When a free-standing (-111) film of 6 cation layers cut from monoclinic (P21/c) HfO2 (bare, doped with 2 Lu for Hf and 1 O vacancy per 44 Å² cell, dopants in the outermost cation layer) is calculated with PBEsol on r²SCAN+rVV10 geometries (remark: the same calculation in r2SCAN+rVV10 missed its lab check), the segregation energy from the film's middle (negative if favorable) is -0.860 eV per Lu.

When the H_i–N_O complex in m-HfO2 (charge +1, spin 1/2, on the O site with 3 Hf at a mean 2.08 Å, about C1 symmetry, nucleus: O with 4 Hf at 2.16 to 2.30 Å and 1 H at 2.38 Å, 2.87 Å from the atom with the most spin) is calculated with HSE06 hybrid DFT (remark: this charge is never the stable one), the smallest-magnitude principal value of the ¹⁷O hyperfine tensor is -0.62 MHz, the intermediate-magnitude principal value of the ¹⁷O hyperfine tensor is -0.64 MHz, the oxygen-17 hyperfine interaction tensor eigenvalue farthest from zero is -11.4 MHz and the core-polarization contribution to the ¹⁷O isotropic hyperfine coupling constant is 2.79 MHz.